First-principles data

LDA gives Al5P3As2 [I-4m2] a volume of 20.9 Å^3/atom.

PBEsol gives Ca2PtO4 [Cmmm, No. 65] (remark: without LO-TO splitting) a highest phonon wavenumber at q = 0 (without LO–TO splitting) of 537 cm^-1.